DFT results

Within r2SCAN meta-GGA, La$_2$Pd$_6$Si [R-3m] is found to have an electric field gradient (EFG) V$_{zz}$ at lanthanum nuclei of -1.40 ×10²¹ V/m², an electric field gradient asymmetry η at the lanthanum nucleus of 0.00, a size of the La NMR quadrupolar coupling C$_Q$ of 6.98 MHz, a highest nuclear quadrupole resonance frequency of lanthanum of 1.50 MHz, an electric field gradient (EFG) V$_{zz}$ at palladium nuclei of 9.97 ×10²¹ V/m² and an electric field gradient asymmetry η at the palladium nucleus of 0.91.

Within r²SCAN+U, ZnMn(SeO$_4$)$_2$ [I-4m2] is found to have an electric field gradient (EFG) V$_{zz}$ at zinc nuclei of -0.56 ×10²¹ V/m², an electric field gradient asymmetry η at the zinc nucleus of 0.00, a size of the Zn NMR quadrupolar coupling C$_Q$ of 1.64 MHz, a highest nuclear quadrupole resonance frequency of zinc of 0.492 MHz, an electric field gradient (EFG) V$_{zz}$ at manganese nuclei of 0.02 ×10²¹ V/m² and an electric field gradient asymmetry η at the manganese nucleus of 0.33.

Hf$_3$Cu$_4$Si$_6$ [I4/mmm] was studied in r2SCAN meta-GGA, where its electric field gradient (EFG) V$_{zz}$ at copper nuclei equals -1.09 ×10²¹ V/m², its electric field gradient asymmetry η at the copper nucleus equals 0.53, its size of the Cu NMR quadrupolar coupling C$_Q$ equals 5.82 MHz and its highest nuclear quadrupole resonance frequency of copper equals 3.04 MHz.

Within r2SCAN meta-GGA, CuAl2S4 [I-42m] is found to have an electric field gradient (EFG) V$_{zz}$ at copper nuclei of 2.45 ×10²¹ V/m², an electric field gradient asymmetry η at the copper nucleus of 0.00, a size of the Cu NMR quadrupolar coupling C$_Q$ of 13.0 MHz, a highest nuclear quadrupole resonance frequency of copper of 6.52 MHz, an electric field gradient (EFG) V$_{zz}$ at aluminum nuclei of 0.02 ×10²¹ V/m² and an electric field gradient (EFG) V$_{zz}$ at sulfur nuclei of -4.67 ×10²¹ V/m².

Ag$_5$ZnAl$_6$ [Cmmm] was studied in r2SCAN meta-GGA, where its electric field gradient (EFG) V$_{zz}$ at zinc nuclei equals -0.73 ×10²¹ V/m², its electric field gradient asymmetry η at the zinc nucleus equals 0.15, its size of the Zn NMR quadrupolar coupling C$_Q$ equals 2.16 MHz and its highest nuclear quadrupole resonance frequency of zinc equals 0.644 MHz.

CuPSe$_3$ [C2/m] was studied in r²SCAN+rVV10, where its electric field gradient (EFG) V$_{zz}$ at copper nuclei equals -6.22 ×10²¹ V/m², its electric field gradient asymmetry η at the copper nucleus equals 0.07, its size of the Cu NMR quadrupolar coupling C$_Q$ equals 33.1 MHz, its highest nuclear quadrupole resonance frequency of copper equals 16.6 MHz, its electric field gradient (EFG) V$_{zz}$ at phosphorus nuclei equals 1.42 ×10²¹ V/m² and its electric field gradient asymmetry η at the phosphorus nucleus equals 0.26.

Sr5Sn2Sb6 [Pbam] was studied in r²SCAN+rVV10, where its electric field gradient (EFG) V$_{zz}$ at tin nuclei equals -3.12 ×10²¹ V/m² and its electric field gradient asymmetry η at the tin nucleus equals 0.47.

Within r2SCAN meta-GGA, YMgSi$_3$ [Cmcm] is found to have an electric field gradient (EFG) V$_{zz}$ at magnesium nuclei of -0.21 ×10²¹ V/m², an electric field gradient asymmetry η at the magnesium nucleus of 0.62, a size of the Mg NMR quadrupolar coupling C$_Q$ of 1.03 MHz, a highest nuclear quadrupole resonance frequency of magnesium of 0.289 MHz, an electric field gradient (EFG) V$_{zz}$ at yttrium nuclei of 4.79 ×10²¹ V/m² and an electric field gradient asymmetry η at the yttrium nucleus of 0.45.